Within r2SCAN meta-GGA, the (150) surface of CaNiAl4 (Cmcm) (no spin) is found to have a surface energy of 1.32 J/m2.
Within r2SCAN meta-GGA, the (312) surface of ThPt2Zn4 (I4/mmm) is found to have a surface energy of 0.98 J/m2.
Sn₂Au₃Ca (001) (Pnma) was studied in r2SCAN meta-GGA, where its surface energy equals 0.63 J/m2.
Co₃La₄O₉ (100) (Pnma) was studied in r2SCAN meta-GGA, where its surface energy equals 0.92 J/m2.
The (101) surface of LiTi4N5 (C2/m) was studied in r2SCAN meta-GGA, where its surface energy equals 1.31 J/m2.
Within r2SCAN+rVV10, the (213) surface of KAgSn3 (I4mm) is found to have a surface energy of 0.59 J/m2.
Within r2SCAN meta-GGA, the (11-20) surface of Ir3InGa2 (P-3m1) is found to have a surface energy of 1.20 J/m2.
Within r2SCAN meta-GGA, L10 CdPd (110) is found to have a surface energy of 1.17 J/m2.
The (101) surface of La4Ni3O10 (I4/mmm) was studied in r2SCAN meta-GGA, where its surface energy equals 1.38 J/m2.
Within r2SCAN meta-GGA, GaIn₂P₃ (101) (I4̄m2) (remark: may be polar) is found to have a surface energy of 1.03 J/m2.
PtMg₁₁Sr (021) (C2/m) was studied in r2SCAN meta-GGA, where its surface energy equals 0.78 J/m2.
TlSeS₂ (100) (P1) was studied in r2SCAN+rVV10, where its surface energy equals 0.19 J/m2.
Within r2SCAN meta-GGA, Ru₂ThSi₂ (001) (I4/mmm) (alternative slab cut) is found to have a surface energy of 1.78 J/m2.
Within r2SCAN meta-GGA, Fe₃Mn₂Ge (101̄1) (P6₃/mmc) is found to have a surface energy of 1.76 J/m2.
Nb₂Cu₃O₈ (011̄) (P1̄) was studied in r2SCAN+rVV10, where its surface energy equals 0.98 J/m2.
Within r2SCAN+rVV10, Sc₅S₂ (201) (C2/c) is found to have a surface energy of 1.35 J/m2.
Within r2SCAN meta-GGA, Ni₄CaO₈ (011̄5) (R3̄m) (remark: may be polar) is found to have a surface energy of 0.95 J/m2.
Within r2SCAN+D4, Ge₂SeS (110) (Pmc2₁) is found to have a surface energy of 0.39 J/m2.
Within r2SCAN meta-GGA, the (011̄2) surface plane of keithconnite (Pd₂₀Te₇) is found to have a surface energy of 0.84 J/m2.
Within r2SCAN+rVV10, InCd₂CuS₄ (110) (I4̄) (remark: perhaps lowered by a distortion) is found to have a surface energy of 0.99 J/m2.
HfTe₃ (103̄) (P2₁/m) was studied in vdW-DF-cx (remark: perhaps lowered by a distortion), where its surface energy equals 0.35 J/m2.
CdMg₃Se₄ (120) (Pmn2₁) was studied in r2SCAN+rVV10, where its surface energy equals 0.55 J/m2.
Al₃AuHf₂ (123̄2) (R3̄m) was studied in r2SCAN meta-GGA, where its surface energy equals 1.94 J/m2.
Within r2SCAN+rVV10, Au₇Rh (331) (Fm3̄m) is found to have a surface energy of 1.56 J/m2.
Within r2SCAN+rVV10, Cr3Si-type RhNb₃ (321) is found to have a surface energy of 3.00 J/m2.
SrLiSb (101) (Pnma) was studied in r2SCAN meta-GGA, where its surface energy equals 0.67 J/m2.
Ir₂La₃B₂N₃ (001) (I4/mmm) was studied in GGA-PBEsol, where its surface energy equals 0.93 J/m2.
Within r2SCAN meta-GGA, NiMn₂ (100) (Pnma) is found to have a surface energy of 2.10 J/m2.
Within r2SCAN meta-GGA, Ru₂Nd₂O₇ (111) (Fd3̄m) is found to have a surface energy of 1.09 J/m2.
Within r2SCAN meta-GGA, CaLi₂O₂ (0001) (P3̄m1) is found to have a surface energy of 0.72 J/m2.
The (410) surface of MgCuAs (Pnma) was studied in r2SCAN meta-GGA, where its surface energy equals 0.65 J/m2.
The (11-20) surface of Cd4TeS3 (R3m) was studied in r2SCAN+rVV10, where its surface energy equals 0.44 J/m2.